[r2SCAN meta-GGA] 2H-AlN, carbon-gallium pair (CN–GaAl), in the q = -1 charge state (remark: such values missed their lab check, which had only other elements): ΔEB(Al 2p) relative to the perfect crystal (initial state, mean of 3 atoms 2.3 Å from the defect centre) = -1.13 eV, ΔEB(Al 2p) relative to the perfect crystal (initial state, mean of 4 atoms 3.3 Å from the defect centre) = -0.46 eV, initial-state Al 2p core-level binding energy shift relative to the pristine crystal for an atom 3.9 Å from the defect center = -0.33 eV
[r2SCAN meta-GGA] alpha-Al2O3, chlorine-gallium pair (ClO–GaAl), in the q = +1 charge state (remark: such values missed their lab check, which had only other elements): initial-state Al 2p core-level binding-energy shift relative to the perfect crystal (single atom 2.4 Å from the defect center, lower value of the 2 inequivalent sites at that distance) = 0.54 eV, Al 2p BE shift vs. defect-free bulk in the initial-state approximation (single atom 2.4 Å from the defect centre, higher-valued of 2 environments at this distance) = 0.67 eV, initial-state Al 2p core-level binding energy shift relative to the pristine crystal for an atom 3.0 Å from the defect center = 0.52 eV, initial-state Al 2p core-level binding energy shift relative to the pristine crystal for an atom 3.5 Å from the defect center = 0.36 eV